Within DFT-r2SCAN, rock-salt magnesium selenide [Fm-3m, #225] is found to have an average Mg vibrational frequency ωav of 201 cm-1 and an average Se vibrational frequency ωav of 133 cm-1.
Within r²SCAN+rVV10, Rb2MoS4 (rubidium tetrathiomolybdate) [Pnma, #62] is found to have an average Rb vibrational frequency ωav of 70 cm-1, an average Mo vibrational frequency ωav of 236 cm-1 and an average S vibrational frequency ωav of 217 cm-1.
Within r²SCAN+rVV10, matlockite-type calcium hydride bromide is found to have an average Ca vibrational frequency ωav of 181 cm-1, an average H vibrational frequency ωav of 945 cm-1 and an average Br vibrational frequency ωav of 103 cm-1.
V3GaN [Cmcm] was studied in DFT-r2SCAN, where its average V vibrational frequency ωav equals 243 cm-1, its average Ga vibrational frequency ωav equals 198 cm-1 and its average N vibrational frequency ωav equals 562 cm-1.
CrNbSe4S [P2_1/m, #11] was studied in r²SCAN+rVV10, where its average Cr vibrational frequency ωav equals 213 cm-1, its average Nb vibrational frequency ωav equals 202 cm-1, its average Se vibrational frequency ωav equals 152 cm-1 and its average S vibrational frequency ωav equals 290 cm-1.
Within DFT-r2SCAN, beta-lanthanum scandium borate is found to have an average La vibrational frequency ωav of 118 cm-1, an average Sc vibrational frequency ωav of 285 cm-1, an average B vibrational frequency ωav of 894 cm-1 and an average O vibrational frequency ωav of 488 cm-1.
Zn(BF4)2 (zinc tetrafluoroborate) [C2/c, #15] was studied in r²SCAN+rVV10, where its average Zn vibrational frequency ωav equals 171 cm-1, its average B vibrational frequency ωav equals 893 cm-1 and its average F vibrational frequency ωav equals 369 cm-1.
Within DFT-r2SCAN, ZrTe [P-6m2] is found to have an average Zr vibrational frequency ωav of 165 cm-1 and an average Te vibrational frequency ωav of 139 cm-1.